{"compound": "ordered PtGe0.5Si0.5 (010) surface", "space_group": "P2_1/m, no. 11", "system": "7.3 Å film", "method": "DFT (PBE)", "work function φ [eV]": 4.73}
{"compound": "MgCdSn2O6", "space_group": "R3, no. 146", "system": "Ga atom occupying a Sn lattice site (site 1 of 2), 1 in 8", "method": "DFT (PBEsol)", "lattice parameter along the a axis [Å]": 5.368, "c [Å]": 14.38, "mean dopant–neighbour distance over the 6 closest atoms [Å]": 2.031, "volume change per atom [%]": -1.393}
{"compound": "ordered Mg0.5Cd0.5S (11-20) surface", "space_group": "P3m1, no. 156", "system": "8.2 Å film", "method": "LAK", "theoretical lowest direct bandgap [eV]": 3.145}
{"compound": "Li2O", "space_group": "R-3m, no. 166", "system": "Zn atom occupying a Li lattice site, under +1.6% of biaxial strain in the (111) plane, 1 in 16", "method": "PBEsol+D3(BJ)", "remark": "doubtful: the moment doesn't fit the electron count, so bands are partly filled on this k-mesh", "total magnetization of the cell [Bohr magnetons]": 0.531, "maximum spin magnetic moment on a single atom [Bohr magnetons]": 0.104}
{"compound": "BiTaNbGe2Sb", "space_group": "Imm2, no. 44", "method": "PBE+rVV10L", "DOS near EF (about ±0.4 eV) [states/eV per atom]": 0.305}
{"compound": "ScZnInO4", "space_group": "R3m, no. 160", "system": "Al atom occupying a Zn lattice site, 1 in 4", "method": "DFT-LDA", "remark": "doubtful", "total magnetization of the cell [Bohr magnetons]": 0.000, "maximum spin magnetic moment on a single atom [Bohr magnetons]": 0.000}
{"compound": "moganite (SiO2)", "system": "(001) slab, 3.4 Å film", "method": "DFT (r2SCAN)", "ionisation energy [eV]": 8.77, "observed": "SiO2 (amorphous): ionisation energy 9.4 eV"}
{"compound": "YNi2Si2", "space_group": "I4/mmm, no. 139", "method": "DFT (PBE)", "remark": "doubtful: it includes the strain energy of another functional's geometry", "E_f [eV per atom]": -0.85}